First-principles data

Q: What does r2SCAN with HSE06 band edges give for a magnesium self-interstitial (Mg_i) in Ca2Mg(PO4)2·2H2O (space group P-1) (remark: further charges may be stable)?
A: The E(2+/0) - E_VBM is 4.07 eV and the E_CBM - E(2+/0) is 3.41 eV.

Task: estimate the r2SCAN with HSE06 band edges result for a selenium-site vacancy (V_Se) in Ag2SiSe3 (space group P21/c) (4e site (0.04, 0.75, 0.85)) (remark: further charges may be stable).
Answer: E(2+/0) - E_VBM 0.17 eV and E_CBM - E(2+/0) 1.51 eV

Q: What does HSE06 give for fluorine at the oxygen position (F_O) in Ba2SrSeO6 (space group Fm-3m) (remark: further charges may be stable)?
A: The E(1+/1−) - E_VBM is 3.09 eV and the E_CBM - E(1+/1−) is 1.48 eV.

Task: estimate the DD-RSH-CAM result for a nitrogen-site vacancy (V_N) in magnesium titanium nitride (MgTiN2) (space group R-3m) (remark: further charges may be stable; By its imaginary polar vibration the perfect crystal would distort at 0 K, and these numbers are for the undistorted form).
Answer: E(3+/2+) - E_VBM 0.88 eV and E_CBM - E(3+/2+) 0.53 eV

Q: What does PBE0 give for a pair made of fluorine at the oxygen position and a hafnium-site vacancy (F_O–V_Hf) in monoclinic hafnium(IV) oxide (space group P21/c) (remark: the host may rearrange around F_O–v_Hf(0); the host may rearrange around F_O–v_Hf(-1))?
A: The E(0/1−) - E_VBM is 2.16 eV.

Task: estimate the PBE0 result for a pair made of aluminum at the zinc position and a zinc-site vacancy (Al_Zn–V_Zn) in wurtzite zinc monoxide (space group P63mc).
Answer: E(1+/0) - E_VBM 0.76 eV and E(0/1−) - E_VBM 1.14 eV

Q: What does DD-RSH-CAM give for copper on the platinum site (Cu_Pt) in bismuth copper platinum sulfide (BiCuPtS3) (space group P212121)?
A: The E(0/1−) - E_VBM is 1.28 eV and the E_CBM - E(0/1−) is 0.06 eV.

Task: estimate the HSE06 result for interstitial As in B-Ta2O5 (space group C2/c) (remark: further charges may be stable).
Answer: E(5+/3+) - E_VBM 2.72 eV, E_CBM - E(5+/3+) 1.98 eV, E(3+/1−) - E_VBM 3.67 eV and E_CBM - E(3+/1−) 1.03 eV

Task: estimate the HSE06 result for zirconium at the scandium position (Zr_Sc) in gold scandium oxide (Au3ScO6) (space group P-1) (remark: further charges may be stable).
Answer: E(1+/0) - E_VBM 1.97 eV and E_CBM - E(1+/0) 0.57 eV

Task: estimate the r2SCAN+rVV10 with HSE06 band edges result for Sn on Sb's site in zinc-blende InSb (space group F-43m).
Answer: E(0/1−) - E_VBM 0.07 eV and E_CBM - E(0/1−) 0.29 eV

Task: estimate the r2SCAN with HSE06 band edges result for sodium at an interstitial site (Na_i) in α-quartz silicon(IV) oxide (space group P3221) (remark: further charges may be stable).
Answer: E(1+/0) - E_VBM 6.30 eV and E_CBM - E(1+/0) 1.48 eV

Task: estimate the r2SCAN result for a pair made of a substitutional boron dopant and a substitutional gallium dopant (B_Si–Ga_Si) in elemental silicon-I.
Answer: E(0/1−) - E_VBM 0.12 eV and E(1−/2−) - E_VBM 0.33 eV